Computed values

r²SCAN predicts that Ga₃Zn₃CuPd₂ [P6̄2m, #189] has a number of electrons in occupied 4d states per Pd atom of 9.4, an occupied Pd 4d band center relative to the Fermi level of -3.67 eV, a number of electrons in occupied 3d states per Cu atom of 9.8, an occupied Cu 3d band center relative to the Fermi level of -3.65 eV, a number of electrons in occupied 3d states per Zn atom of 10 and an occupied Zn 3d band center relative to the Fermi level of -7.76 eV. r²SCAN predicts that CrInZnSe₄ [Imma, #74] has a number of electrons in occupied 3d states per Zn atom of 10, a band center ε_3d − E_VBM of occupied Zn states of -6.75 eV, a number of electrons in occupied 5s states per In atom of 1.0, a band center ε_5s − E_VBM of occupied In states of -6.03 eV, a number of electrons in occupied 5p states per In atom of 1.6 and a number of electrons in occupied 3d states per Cr atom of 4.7. r²SCAN gives Pt₃Mg₄Sr₂ [P6̄2m, #189] a number of electrons in occupied 5d states per Pt atom of 9.6 and an occupied Pt 5d band center relative to the Fermi level of -3.07 eV. r²SCAN gives Ga₃O₃N [Pm, #6] a number of electrons in occupied 4s states per Ga atom of 0.6, a band center ε_4s − E_VBM of occupied Ga states of -7.04 eV, a number of electrons in occupied 4p states per Ga atom of 0.8, a band center ε_4p − E_VBM of occupied Ga states of -4.30 eV, a number of electrons in occupied 2p states per O atom of 4.9 and a band center ε_2p − E_VBM of occupied O states of -4.06 eV.